Computed values

monoclinic Ca6SeS5 (#12) was studied in PBEsol, where its polycrystalline transverse sound velocity equals 3.737 km s⁻¹ and its Debye characteristic temperature from elastic data equals 434.0 K.
tetragonal MnFe3Ag2Al6 (#107) was studied in PET-OMat-S (machine-learned potential), where its polycrystalline transverse sound velocity equals 3.033 km s⁻¹ and its Debye characteristic temperature from elastic data equals 422.0 K.
triclinic ZnIn3AsS4 (#1) was studied in HISS, where its polycrystalline transverse sound velocity equals 2.202 km s⁻¹ and its Debye characteristic temperature from elastic data equals 246.7 K.
monoclinic MgPb4TeS3Se (#8) was studied in PET-OMAD-S (machine-learned potential), where its polycrystalline transverse sound velocity equals 1.745 km s⁻¹ and its Debye characteristic temperature from elastic data equals 195.3 K.